Simulation summary

Crystal, Space group, Case, Theory, Remark, Result
"slab model of the orthorhombic Pca21 Hf0.5Zr0.5O2 (100) surface (free-standing, 6 cation layers)", -, "polar axis c, Hf and Zr in alternate planes, 1×2 cell, bare, doped with 1 Ta for Hf and 1 N for O per 51 Å² cell, dopants in the outermost cation layer at the face with the lower vacuum level before doping", LDA on r2SCAN+rVV10 geometries, not checked against measurements; the doped film is only metastable, ΔE_sol for host + monoclinic TaON → doped host + monoclinic HfO2 -0.054 eV per Ta; dopant-induced change in the vacuum energy difference across the slab (surface with higher E_vac before doping minus the opposite surface) 0.23 eV
rhombohedral lanthanum aluminate, #167, "silicon-vacancy pair (Si_{Al}–V_{Al}), charge -2, C1 symmetry, local vibrational mode: the only one", RPBE at r2SCAN's lattice, "its lab check passed, but had no case like this; may lie within the host's longitudinal optical band", ν_harm 781 1/cm